DFT results

Hf4TiSnS12 (space group P-1), sheet, 2 layers by MACE-MPA-0+D3(BJ) (machine-learned potential) -> energy of cleavage 0.40 J/m^2